DFT results

[r²SCAN+SOC] ZrPdSb (space group Pnma): electronic density of states near the Fermi level (within about 0.4 eV) = 0.463 states/eV per atom
[HSE06] Ti2MoRu (space group P4/mmm), neutral point defect V_Ru, pure-element reservoirs, 32-atom supercell (remark: doubtful: it includes the strain energy of another functional's geometry): E_form = 3.9 eV
[PBEsol+DMFT] D019 Fe3Sn (space group P6_3/mmc), point defect In_Fe, on 1 of 18 sublattice sites: highest long-lived on-site d-electron moment in the paramagnetic (PM) phase = 2.089 μ_B, largest instantaneous d-electron local moment = 2.475 μ_B
[rVV10] ordered ZrSe1.5Te0.5 (space group C2/m), two-dimensional crystal, 2 ML: calculated band gap = 0.0 eV
[r²SCAN+SOC] Nb4AlC3 (space group P63/mmc), Cd substituting for Al, 25% Cd: electronic density of states near the Fermi level (within about 0.4 eV) = 0.301 states/eV per atom
[r²SCAN+SOC] Au3Zn8 (space group C2/m): electronic density of states near the Fermi level (within about 0.4 eV) = 0.203 states/eV per atom
[LDA] InAu2Sb (space group Pmmn), (100) surface, 6.5 Å film (remark: doubtful: it includes the strain energy of another functional's geometry): specific surface energy = 1.0 J m⁻²
[vdW-DF-C09] NiCuAl3 (space group P3m1), neutral point defect Cu_Ni, pure-element reservoirs, 30-atom supercell (remark: doubtful: it includes the strain energy of another functional's geometry): E_form = 1.3 eV
[r2SCAN] TiCu2Al (space group Fm-3m), V substituting for Ti, 1 in 8: length of lattice vector a = 5.975 angstrom, mean dopant–neighbour distance over the 8 closest atoms = 2.603 angstrom, change in cell volume per atom = -0.253 %
[HSEsol] Zr4AuGe (space group P4/mcc), (101) face, 4.2 Å thick (remark: doubtful: it includes the strain energy of another functional's geometry): specific surface energy = 1.8 J m⁻²
[MACE-MPA-0 (machine-learned potential)] Mn4AlZn3 (space group I4/mmm): cell volume per atom = 13 Å^3/atom
[r2SCAN] PtAg3 (space group Pm-3m), (311) face, 4.8 Å thick: vacuum work function = 4.4 eV
[LDA] Tl2ZrBr6 (space group C2/m), (110) face, 11.9 Å thick (remark: doubtful: the cells may differ in a second way, such as a distortion that only some of them made, so their differences needn't come from the stated change): specific surface energy = 0.1 J m⁻²
[HSE06] In4PAs2Sb (space group I-42m), Sn substituting for In, 1 in 16 (remark: doubtful: it includes the strain energy of another functional's geometry): substitution energy = 1.2 eV
[HSE06] MgScNi (space group P4/mmm): electronic density of states near the Fermi level (within about 0.2 eV) = 0.494 states/eV per atom
[HSE06] CsK2Cu3Sb2 (space group R-3m), neutral K-on-Cs antisite, 32-atom cell: calculated widest DOS gap near the Fermi level EF = 1.388 eV, calculated highest occupied to lowest unoccupied eigenvalue gap = 1.388 eV
[r2SCAN] RbLiGeF6 (space group P312): cell volume per atom = 15 Å^3/atom
[HISS] Y4ScAu5 (space group P4/mmm), (110) surface, 4.9 Å film: calculated band gap = 0.0 eV
[PBEsol] SnHg3S4 (space group I-42m) (remark: doubtful): directionally averaged hole effective mass (harmonic mean) = 0.888 m₀
[PET-OMat-S (machine-learned potential)] La2Pd6Al (space group R-3m): cell volume per atom = 19 Å^3/atom
[r²SCAN+D3(BJ)-ATM] Ga2S2Te (space group I41md), Sb substituting for S, 1 in 12 (remark: doubtful): total spin moment ms of the cell = 0.333 μ_B, maximum atom-resolved spin moment = 0.068 μ_B
[optB88-vdW] LaIr2SnGe (space group P4/nmm), point defect In_Ge, on 1 of 8 sublattice sites: electronic density of states near the Fermi level (within about 0.4 eV) = 0.593 states/eV per atom
[r2SCAN] NaSrBO3 (space group P2_1/c), neutral point defect V_B, supercell size: 48 atoms: average outward breathing displacement of the defect's nearest neighbours = -0.081 angstrom, largest host-atom relaxation distance = 0.229 angstrom
[LDA] BaPdInSn2 (space group I4mm), (100) face, 4.8 Å thick (remark: doubtful): electronic density of states near the Fermi level (within about 0.2 eV) = 0.531 states/eV per atom